Simulation summary

Ni at the bcc W Σ9 (114)[1$\bar{1}$0] symmetric tilt GB, most stable site, one solute atom per 0.85 nm²
functional: r2SCAN meta-GGA
minimum Ni-W distance from the solute: 2.47 angstrom
net Bader charge of the Ni solute: -0.69 e
Voronoi volume V$_V$ of solute Ni: 14.4 Å^3